Simulation summary

Crystal, Symmetry, Case, Theory, Remark, Result
IrAl5Cu, P-6m2, +3% biaxial strain in the (0001) plane, PBE, doubtful, strain energy per atom 10.66 meV atom⁻¹
Fe7CoPdNi5, P4mm, "-1.5% biaxial strain in the (001) plane, other dimensions held", MACE-MPA-0 (machine-learned potential), -, strain energy per atom 6.122 meV atom⁻¹; average in-plane stress (σxx + σyy)/2 (tensile > 0) -5.753 GPa
protoenstatite (magnesium metasilicate), -, "(010) biaxial strain, ε∥ = -4.5%, ε⊥ = 0", LDA, doubtful, strain energy per atom 47.93 meV atom⁻¹
InGaAsSb, R3m, +1% biaxial strain parallel to (0001), PET-OMat-S (machine-learned potential), -, strain energy per atom 1.633 meV atom⁻¹; average in-plane stress (σxx + σyy)/2 (tensile > 0) 0.825 GPa
ordered Cd0.5Zn0.5O, P-4m2, -1% biaxial strain parallel to (100), PBE, -, strain energy per atom 1.566 meV atom⁻¹; average in-plane stress (σxx + σyy)/2 (tensile > 0) -1.577 GPa
Ca2NI, R-3m, -1% uniaxial strain parallel to [11-20], PBEsol, -, strain energy per atom 0.750 meV atom⁻¹; applied uniaxial stress (σ > 0 for tension) -1.079 GPa
Sr2CaTi3O9, Cmmm, -1% uniaxial strain parallel to [010], rigid-ion Morse (force field), -, strain energy per atom 0.988 meV atom⁻¹; applied uniaxial stress (σ > 0 for tension) -2.691 GPa
ordered W0.5Mo0.5Si2, P2, +1.5% biaxial strain parallel to (001), PBE, doubtful: it includes the strain energy of another functional's geometry, strain energy per atom -1.397 meV atom⁻¹